Formula	Symmetry	Case	Theory	Remark	Enthalpy difference with respect to the P41212 structure [meV/atom]
SiO2	P6222	at 4 GPa	PBE	doubtful: it includes the strain energy of another functional's geometry	14.10